- Cs2Hf(O2)F4 (C2, #5): BSE on r2SCAN oxygen K-edge XANES linear dichroic signal 17.24 Mb, BSE core-exciton binding energy of the first O K-edge peak 6.0 eV
- Ag2NOF7 (P1, #1): BSE on r2SCAN oxygen K-edge XANES linear dichroic signal 14.72 Mb, BSE core-exciton binding energy of the first O K-edge peak 4.8 eV
- Cu(CO)(HF)(BF4) (P21/m, #11): BSE on r2SCAN oxygen K-edge XANES linear dichroic signal 10.95 Mb, BSE core-exciton binding energy of the first O K-edge peak 6.7 eV
- (NO)(B2F7) (P1, #1): BSE on r2SCAN oxygen K-edge XANES linear dichroic signal 15.84 Mb, BSE core-exciton binding energy of the first O K-edge peak 8.3 eV